## HCOOH* + F* -> HCOO* + HF* on Mo (111)
harmonic transition-state theory on rev-vdW-DF2 results
remark: this method missed its lab check on barriers
log10 of the forward rate constant in s⁻¹ (200 °C, per site at unit coverages): 7.5
log10 of the forward rate constant in s⁻¹ (300 °C, per site at unit coverages): 8.3
log10 of the forward rate constant in s⁻¹ (400 °C, per site at unit coverages): 8.8
log10 of the backward rate constant in s⁻¹ (300 °C, per site at unit coverages): 11.4

## the reaction CCCCC* → CCCC* + C* on Si-terminated Mo3Si(110)
harmonic transition-state theory on rev-vdW-DF2 results
remark: this method missed its lab check on barriers; the barrier may be far too high, as the path may not begin at the reactant's lowest pose
log10 of the forward rate constant in s⁻¹ (200 °C): -1.2
log10 of the forward rate constant in s⁻¹ (300 °C): 1.3
log10 of the forward rate constant in s⁻¹ (400 °C): 3.0
log10 of the backward rate constant in s⁻¹ (300 °C, per site at unit coverages): 9.3